Calculated properties

| compound | space group | case | method | density of states within about 0.4 eV of the Fermi energy [states/eV per atom] |
|---|---|---|---|---|
| Ca4Rh4In15Sn | Amm2 | - | HSE12s | 0.194 |
| YSi3 | #139 | - | SOGGA | 0.363 |
| RuCu3Al8 | Pm-3m | neutral Al-on-Cu antisite, 24-atom cell | DFT (PBEsol) | 0.389 |
| Ga3Al3N4P2 | P3m1 | neutral N vacancy (site 3 of 4), 36-atom cell | HSE06 hybrid DFT | 0.099 |